formula & case & functional & remark & O 1s BE (vs. E_vac of the adsorbate-free surface, one-point calibration to experiment) [eV] & E_B(O 1s) − E_B(substrate O 1s) [eV] \\
\hline
a-HfO2 with OH coverage of 6.7 nm⁻² & surface O atom (bonded to 2 Hf, and to Hf of the adsorbate; 0.8 Å below the adsorbate-free surface's top heavy atom) beside reacted Hf(NEtMe)4 (turned into C12H33HfN4 (with H from the slab, on O)), surface coverage 0.42 nm⁻² & HSE06 ΔSCF on r2SCAN+rVV10 geometries & its lab check passed, but had no case like this; one small patch, and a learned potential made the glass; other products may be lower & 534.44 & 0.09 \\